DFT results

Crystal; Symmetry; System; Theory; Computed largest spacing between adjacent energy levels near the Fermi level [eV]; Computed HOMO-LUMO energy gap ΔE_HL [eV]; Cell spin magnetic moment [Bohr magnetons]; Largest single-site spin moment (m_max) [Bohr magnetons]
As3Be4Rb; P4/mmm; v_As^{×} (8-fold site), 64-atom cell; HSE06; 0.962; 0.000; 1; 0.036